According to PBEsol+DMFT, GdGe2MnRu (I-4m2, No. 119) (under biaxial strain of +2% in the (001) plane) has a largest lasting moment of a d shell in the paramagnet of 2.726 μB and a largest instantaneous moment of a d shell of 3.084 μB. At the TASK level, As2CsMg3SbZn (Pmm2, No. 25) shows a calculated smallest direct gap of 1.782 eV. At the r²SCAN+D3(BJ) level, Bi2O4Sr (C2/m, No. 12) (under biaxial strain of -3% in the (100) plane) shows a mean electron effective mass of 0.56 m_e. At the PBEsol level, HfZr5Se6 (P-62m) shows a formation energy of -1.1 eV/atom. According to sX-LDA, HfS5TeW2 (P3m1, No. 156) has a calculated band gap of 0.0 eV. At the EAM (force field) level, CoCu2Ni3 (P-3m1, No. 164) shows an elastic constant C44 of 64.41 GPa, a Poisson's ratio (Hill average) of 0.293, a longitudinal speed of sound in a polycrystal of 5.354 km/s, a transverse speed of sound in a polycrystal of 2.897 km/s and an elastic Debye temperature of 429.9 K. According to r2SCAN, LaPd3 (P63/mmc, No. 194) has a calculated band gap of 0.0 eV. Experimentally, LaPd3 (Pm-3m) has a band gap of 0 eV (a metal, no gap). At the PBEsol level, CsF3Ta (P63/mmc, No. 194) shows a volume of 18 Å³/atom. At the MS2 level, F6ITl (R-3m, No. 166) shows a formation energy of -1.6 eV/atom. At the r²SCAN+SOC level, Ag3Cu3In2Sn2 (Pm, No. 6) shows a volume of 19 Å³/atom. At the DD-RSH-CAM level, Br6CaLi2Mg (R3, No. 146) shows a calculated band gap of 7.0 eV. According to r2SCAN, BrCsGeO6 (P312, No. 149) has a shear modulus (Hill average) of 29.73 GPa, a Young's modulus (Hill average) of 77.26 GPa, an elastic constant C11 of 174.6 GPa, an elastic constant C12 of 74.46 GPa, an elastic constant C13 of 18.01 GPa and an elastic constant C33 of 77.66 GPa.